At the mBEEF level, PrMnTiSn2 (I-4m2, tetragonal) (remark: doubtful) shows a net magnetization of 0.86 μB per atom.
According to r2SCAN, Co4Ni2Pd3 (Immm) (on the lattice of Ir4Ni2Pd3) has a net magnetization of 1.15 μB per atom.
According to HSE06, Ta2MnFeIr2Al2 (P-4m2, tetragonal) has a net magnetization of 0.13 μB per atom.
At the r2SCAN level, NpSn3 (Pm-3m, cubic) (+1.5% biaxial strain in the (001) plane) shows a net magnetization of 0.00 μB per atom.